First-principles data

amorphous SiO2 with 4.1 OH per nm², reaction O-H* + WCl5 → O-WCl4* + HCl at a full inhibitor layer of (dimethylamino)trimethylsilane (bound by SiMe3(NMe2) + H* → SiC3H9* + C2H7N; 2.8 per nm²), less one molecule per cell,, 1.45 nm² cell, gas at 10 Pa; transition-state theory on rev-vdW-DF2//r²SCAN+rVV10 (remark: not checked against measurements; from a constrained structure, not a true saddle; one patch of a glass that a learned potential made; the slab has a lower form; with estimated vibrations); lg(r_net / s⁻¹) per site, competing pathways excluded, T = 250 °C -1.6; lg(r_net / s⁻¹) per site, competing pathways excluded, T = 400 °C -1.3; lg(r_net / s⁻¹) per site, competing pathways excluded, T = 550 °C -1.1